Q: What does DFT (PBEsol) give for a Ge substitutional on As (4-fold site) in strontium nickel arsenide SrNiAs2 (C2/c) (substituted fraction x = 1/16)?
A: The substitution energy is 0.37 eV.

Q: What does DFT (PBEsol) give for a Cl substitutional on O in YAsO (Cm) (substituted fraction x = 1/10)?
A: The substitution energy is 3.92 eV.

Q: What does r2SCAN meta-GGA give for Zr substituting for Ta in Li2TaBiO6 (R3) (1 in 7)?
A: The lattice constant a is 5.222 Å, the lattice constant c is 14.07 Å, the mean distance from the doped site to its 6 nearest neighbours is 2.086 Å and the change in volume per atom is 0.840 %.

Q: What does GAM give for S substituting for Se in CdInAlSe4 (I-4) (1 in 20) (remark: doubtful: it includes the strain energy of another functional's geometry)?
A: The substitution energy is -0.20 eV.

Q: What does v2-sregTM give for a (11-20) slab of barium silver fluoride BaAgF6 (R-3m) (film thickness 7.5 Å)?
A: The density of states within about 0.2 eV of the Fermi level is 0.293 states/eV per atom.

Q: What does rigid-ion Morse (force field) give for ordered Ba0.5Sr2.5Ti2O7 (Cmmm)?
A: The bulk modulus is 133 GPa.

Q: What does MACE-MPA-0 (machine-learned potential) give for the magnesium lead sulfide MgPb6S7 (C2/m)?
A: The shear modulus (Hill average) is 20.53 GPa, the Young's modulus (Hill average) is 53.11 GPa, the Poisson's ratio (Hill average) is 0.293, the longitudinal speed of sound in a polycrystal is 3.222 km/s, the transverse speed of sound in a polycrystal is 1.742 km/s and the elastic Debye temperature is 195.0 K.

Task: estimate the DFT (PBEsol) result for Rb substituting for K in Cs5KBi2 (P-6m2) (1 in 4).
Answer: density of states within about 0.4 eV of the Fermi level 0.539 states/eV per atom

Q: What does MS0 give for an As substitutional on C in YAlCO (R-3m) (substituted fraction x = 1/8) (remark: doubtful: it includes the strain energy of another functional's geometry)?
A: The substitution energy is -0.50 eV.

Q: What does r2SCAN meta-GGA give for a (110) film of MnNi3Ga (about 8 Å thick (on the ordered crystal's own axes)) (remark: doubtful)?
A: The work function is 4.52 eV.

Task: estimate the DFT (PBEsol) result for the intermetallic Fe4Pd4Ni(001) surface (I4/mmm) (film thickness 5.4 Å).
Answer: work function 4.68 eV

Q: What does HSE06 hybrid DFT give for the In2AlNP2(100) surface (Imm2) (film thickness 9.4 Å)?
A: The electron affinity is 4.01 eV.

Q: What does DFT (PBEsol) give for a P substitutional on C (next to 2 Ta and 4 Ti) in ordered TiTa0.5Nb0.5C2 (Pmmm) (substituted fraction x = 1/16)?
A: The density of states within about 0.4 eV of the Fermi level is 0.305 states/eV per atom.

Q: What does r²SCAN+rVV10 give for a 2D slab of HfPt2S3Se3 (Cm) (1L) (remark: doubtful)?
A: The ionization potential is 5.78 eV.

Task: estimate the DFT (PBEsol) result for a slab model of the (101) surface of intermetallic FeAu4 (t_film ≈ 8 Å, surface ∥ parent {551}_cubic, outermost Au → Ag).
Answer: mean distance to the nearest neighbour 2.679 Å, height between the outermost atoms 7.776 Å and distance from a replaced site to the nearest atom of the rest of the film 2.698 Å

Q: What does r²SCAN+rVV10 give for a (010) slab of strontium nickel tin nitride Sr2Ni2Sn2N (C2/m) (film thickness 4.2 Å)?
A: The density of states within about 0.2 eV of the Fermi level is 0.639 states/eV per atom.

Experimentally, undoped CdSiAs2 (I-42d) has a band gap of 1.6 eV.
Task: estimate the DSH result for a Zr substitutional on Cd in chalcopyrite CdSiAs2 (substituted fraction x = 1/8).
Answer: theoretical widest gap near the Fermi level 0.612 eV, theoretical gap between filled and empty levels 0.474 eV, net spin moment of the cell 2 μB and largest spin moment on one atom 0.912 μB

Task: estimate the HSE06 hybrid DFT result for a Ta substitutional on Pd in pyrite-type PdN2 (Pa-3) (substituted fraction x = 1/16).
Answer: theoretical gap between filled and empty levels 0.000 eV

Task: estimate the DFT-LDA result for a neutral H interstitial defect in rock-salt YSe (Fm-3m) (32 atoms per supercell).
Answer: density of states within about 0.4 eV of the Fermi level 0.508 states/eV per atom

Q: What does BEEF-vdW give for a neutral vanadium antisite on the Ti site in barium titanium vanadium oxide BaTiV2O8 (C2/m) (48 atoms per supercell)?
A: The theoretical widest gap near the Fermi level is 1.733 eV and the theoretical gap between filled and empty levels is 0.237 eV.

Q: What does HSE12s give for Ba4AsSe2 (Cmcm)?
A: The theoretical band gap is 0.00 eV.

Q: What does DFT (PBEsol) give for ordered Zn0.3Cd0.1Hg0.6S0.2Te0.8 (Cm)?
A: The formation energy is -0.25 eV per atom.

Q: What does HSE06+D3(BJ) give for a Hf substitutional on Nb (site 1 of 2) in niobium selenide NbSe2 (P63/mmc) (substituted fraction x = 1/12)?
A: The substitution energy is -1.21 eV.

Task: estimate the r²SCAN+SOC result for a Na substitutional on Ti in B11 TiAg (substituted fraction x = 1/16) (remark: doubtful: it includes the strain energy of another functional's geometry).
Answer: substitution energy 2.57 eV